First-principles data

[r²SCAN] CrS2 [Pa-3]: electronic density of states near the Fermi level (within about 0.4 eV) = 0.163 states/eV per atom, spin polarization P close to the Fermi level = 35.68 %, highest spin moment of any atom = 2.809 μ_B
[r²SCAN] Cu1 Mg1 Sb1 [Pnma], substitutional Bi on the Sb site, 1 out of 16: electronic density of states near the Fermi level (within about 0.4 eV) = 0.115 states/eV per atom
[MS1] Y3Ru2Al9 [Immm], neutral Al-on-Y antisite (17-fold site), 28-atom cell (remark: doubtful: the average over energy may be far from the value at the Fermi level itself, and can even change the other way): electronic density of states near the Fermi level (within about 0.4 eV) = 0.373 states/eV per atom
[r2SCAN+SOC] Au1 Pt6 Sn1 [P4/mmm], substitutional Cu on the Au site, 1 out of 4: electronic density of states near the Fermi level (within about 0.4 eV) = 0.819 states/eV per atom
[HSE] MoRh2 [Cmcm], neutral Mo-on-Rh antisite (next to 4 Mo and 8 Rh), 36-atom cell: electronic density of states near the Fermi level (within about 0.4 eV) = 0.578 states/eV per atom
[HSE] Ga3 Ni1 Sr1 [I4mm], neutral interstitial B atom, 25-atom host supercell: electronic density of states near the Fermi level (within about 0.4 eV) = 0.330 states/eV per atom
[v2-sregTM] La1 Lu1 O2 [R-3m]: electronic density of states near the Fermi level (within about 0.4 eV) = 0.249 states/eV per atom
[GGA-PBEsol] Hf3TiPd2 [P4mm]: electronic density of states near the Fermi level (within about 0.4 eV) = 0.696 states/eV per atom
[r2SCAN+D3(BJ)] Al1 Zn3 [I4/mmm]: electronic density of states near the Fermi level (within about 0.4 eV) = 0.303 states/eV per atom
[r²SCAN] Co1 Cr1 [Pmma]: electronic density of states near the Fermi level (within about 0.4 eV) = 1.092 states/eV per atom
[GGA-PBEsol] Nb3W5 [Im-3m], neutral W-on-Nb antisite, 32-atom cell: electronic density of states near the Fermi level (within about 0.4 eV) = 0.491 states/eV per atom
[HSE] Na1 Pd3 Si2 [Imm2], neutral Si-site vacancy (site 2 of 2), 36-atom host supercell: electronic density of states near the Fermi level (within about 0.4 eV) = 0.224 states/eV per atom
[WC] HfRuSi [Pnma]: electronic density of states near the Fermi level (within about 0.4 eV) = 0.453 states/eV per atom
[GGA-PBEsol] Ag1 Al3 Mn2 [P4/mmm], neutral antisite Ag on the Al sublattice (next to 4 Ag, 4 Al and 4 Mn), 24-atom host supercell: electronic density of states near the Fermi level (within about 0.4 eV) = 0.502 states/eV per atom, spin polarization P close to the Fermi level = -32.95 %, total magnetization of the cell = 16.76 μ_B, highest spin moment of any atom = 2.240 μ_B
[r2SCAN+SOC] Ga1 Sb1 Zr4 [P4/mcc], substitutional Al on the Ga site, 1 out of 4: electronic density of states near the Fermi level (within about 0.4 eV) = 0.639 states/eV per atom
[LDA] SnTe2 [P-3m1], neutral Te-on-Sn antisite, 27-atom cell: electronic density of states near the Fermi level (within about 0.4 eV) = 0.529 states/eV per atom
[HSE] Al8 Ca3 Y1 [P3m1], neutral Ca-site vacancy (next to 12 Al, 3 Ca and 1 Y), 36-atom host supercell: electronic density of states near the Fermi level (within about 0.4 eV) = 0.427 states/eV per atom
[r²SCAN] NbTi5C6 [P-3m1]: electronic density of states near the Fermi level (within about 0.4 eV) = 0.199 states/eV per atom
[HSE] Au2 Pb1 Y2 [P42/mnm], (100) surface plane, 7.9 Å thick: electronic density of states near the Fermi level (within about 0.4 eV) = 0.507 states/eV per atom
[GGA-PBEsol] B1 C1 La6 Mg4 [C2/m] (remark: doubtful: the average over energy may be far from the value at the Fermi level itself, and can even change the other way): electronic density of states near the Fermi level (within about 0.4 eV) = 0.967 states/eV per atom
[r²SCAN] ordered YGa1.5Al1.5 [R-3m], neutral antisite Y on the Al sublattice, 32-atom host supercell: electronic density of states near the Fermi level (within about 0.4 eV) = 0.353 states/eV per atom
[HSE] Au1 Co4 Zr1 [F-43m], substitutional Ir on the Co site, 1 out of 16: electronic density of states near the Fermi level (within about 0.4 eV) = 0.319 states/eV per atom, spin polarization P close to the Fermi level = -7.80 %, highest spin moment of any atom = 2.115 μ_B
[r²SCAN] Co3 Ru1 Si8 [Fmmm], substitutional Au on the Co site (site 2 of 2), 1 out of 6: electronic density of states near the Fermi level (within about 0.4 eV) = 0.314 states/eV per atom
[LDA] Au1 Mg4 Sn1 [R-3m], substitutional Mn on the Mg site (10-fold site), 1 out of 16: electronic density of states near the Fermi level (within about 0.4 eV) = 0.414 states/eV per atom, spin polarization P close to the Fermi level = -11.38 %, highest spin moment of any atom = 3.992 μ_B